## N<sub>2</sub>OSi<sub>2</sub> (Cmc2<sub>1</sub>, #36), C<sub>N</sub>, 1 out of 12
optB88-vdW results
net spin moment of the cell: 1 μB
largest spin moment on one atom: 0.578 μB

## α-Sn, v<sub>Sn</sub><sup>×</sup>, supercell of 32 atoms
DFT-PBEsol results
density of states within about 0.4 eV of the Fermi level: 0.335 states/eV per atom

## O<sub>2</sub>Si (Pna2<sub>1</sub>, #33), (0 1 0) facet, 14.1 Å slab
MACE-MPA-0+D3(BJ) (machine-learned potential) results
surface energy: 2.03 J/m²
experimental value: O2Si (phase not stated): mean surface energy = 0.287 J/m²

## Fe<sub>2</sub>Ni<sub>3</sub>, (100)-cut slab, roughly 7 Å in thickness, corresponding to a {211} face of the cubic parent
DFT-PBE results
work function: 4.34 eV